DFT results

r2SCAN run on Ba3NbO6 [P1] finished: hole effective mass at 29 degrees from the crystallographic c direction = 2.4 m₀, hole effective mass at 26° from the normal to the bc plane = 5.7 m₀, hole effective mass at 13° from the b axis = 8.4 m₀
r2SCAN+rVV10 run on monoclinic Cs2VSe2S [C2/m, No. 12] finished: mh* along b = 2.1 m₀, hole effective mass at 2 degrees from the crystallographic c direction = 34 m₀
r2SCAN+rVV10 run on C12H21N2NaS [P-1] finished: mh* at 5° from [101] = 4.1 m₀, mh* at 13° from [11−1] = 38 m₀
r2SCAN+rVV10 run on C14H17NO3 [P-1] finished: hole effective mass at 9° from the normal to the bc plane = 2.9 m₀, hole effective mass at 6° from the b axis = 5.3 m₀, hole effective mass at 6° from the normal to the ab plane = 11 m₀
r2SCAN+U run on monoclinic lanthanum yttrium titanium oxide LaY3Ti4O12 [Pm, No. 6] finished: hole effective mass along a = 8.3 m₀, hole effective mass along c = 18 m₀, mh* along b = 36 m₀
r2SCAN+rVV10 run on monoclinic Ag2SiTe3 [P2_1/c, No. 14] finished: mh* at 20° from [10−1] = 0.32 m₀, mh* along b = 1.7 m₀, mh* at 21° from [101] = 1.8 m₀
r2SCAN+U run on trigonal Ba3CoSb2O9 [P-3m1, No. 164] finished: mh (∥ ab) = 5.3 m₀
r2SCAN run on monoclinic lithium thallium bismuth sulfide Li2TlBi3S6 [C2/m, No. 12] finished: hole effective mass along c = 0.27 m₀, mh* along b = 0.27 m₀, hole effective mass perpendicular to the bc plane = 3.3 m₀
r2SCAN+U+rVV10 run on hexagonal molybdenum(III) bromide [P6_3/mcm, No. 193] finished: mh (∥ ab) = 4.6 m₀, hole effective mass along c = 2.5 m₀
r2SCAN+rVV10 run on monoclinic C5H5CdCl3N4 [P2_1/c, No. 14] finished: hole effective mass along c = 3.5 m₀, mh* along b = 7.3 m₀
r2SCAN+rVV10 run on AgIBr [P-1] finished: mh* at 19° from [01−1] = 0.39 m₀, mh* at 11° from [1−1−1] = 0.72 m₀, hole effective mass at 16° from the normal to the bc plane = 9.2 m₀
r2SCAN+U run on triclinic calcium titanium oxide Ca4Ti4O11 [P1, No. 1] finished: hole effective mass at 12° from the normal to the bc plane = 5.2 m₀, mh* along b = 14 m₀, hole effective mass at 12 degrees from the crystallographic c direction = 20 m₀
r2SCAN+rVV10 run on monoclinic C13H17NO4S [P2_1, No. 4] finished: mh* along b = 15 m₀, mh* at 8° from [101] = 34 m₀
r2SCAN+U run on Li5Mn3Cr2O10 [P-1] finished: mh* at 21° from [101] = 6.0 m₀, mh* at 13° from [110] = 12 m₀, mh* at 10° from [1−1−1] = 38 m₀
r2SCAN+rVV10 run on tetragonal SmTbO2Br2 [P4mm, No. 99] finished: mh (∥ ab) = 2.1 m₀, hole effective mass along c = 1.5 m₀
r2SCAN run on trigonal rubidium strontium mercury fluoride Rb3SrHg2F9 [P-3m1, No. 164] finished: mh (∥ ab) = 2.0 m₀, hole effective mass along c = 2.1 m₀
r2SCAN+U run on monoclinic iron(II) carbonate [C2/c, No. 15] finished: hole effective mass at 14° from the normal to the bc plane = 11 m₀, mh* along b = 23 m₀
r2SCAN run on orthorhombic lanthanum mononitride [Pmmn, No. 59] finished: hole effective mass along a = 0.58 m₀, hole effective mass along c = 0.73 m₀, mh* along b = 1.1 m₀
r2SCAN run on triclinic AgTi4(PO4)6 [P-1, No. 2] finished: mh* at 4° from [1−1−1] = 2.0 m₀, mh* at 6° from [11−1] = 3.8 m₀, mh* at 20° from [101] = 35 m₀
r2SCAN+U run on KTlUCl6 [P-31c] finished: mh (∥ ab) = 14 m₀, hole effective mass along c = 13 m₀
r2SCAN+rVV10 run on KNa2InCl6 [R3] finished: mh (∥ ab) = 27 m₀, hole effective mass along c = 15 m₀
r2SCAN run on orthorhombic K2GeF4 [Cmcm, No. 63] finished: hole effective mass along c = 0.46 m₀, mh* along b = 4.0 m₀, hole effective mass along a = 7.5 m₀
r2SCAN run on trigonal potassium actinium zinc hydride KAcZn2H8 [P-3, No. 147] finished: mh (∥ ab) = 1.0 m₀, hole effective mass along c = 4.2 m₀
r2SCAN run on trigonal zinc platinum fluoride ZnPtF6 [P-31c, No. 163] finished: mh (∥ ab) = 13 m₀, hole effective mass along c = 3.6 m₀